Compound; Space group; Case; Theory; Result
hexagonal Al4SiC4; -; (0001) biaxial strain, ε = -1%; PET-OMAD-S+D3(BJ) (machine-learned potential); "energy relative to the unstrained structure 3.236 meV per atom; direction-averaged in-plane stress σip (positive for tension) -4.888 GPa"
TaFe3; Pm-3m; -; LDA; "elastic stiffness constant C12 244.6 GPa; elastic stiffness constant C44 160.1 GPa; highest spin moment of any atom 0.900 Bohr magnetons; Poisson's ratio (Voigt–Reuss–Hill average) 0.335; longitudinal sound velocity vl (polycrystalline) 5.794 km/s; polycrystalline transverse sound velocity 2.889 km/s"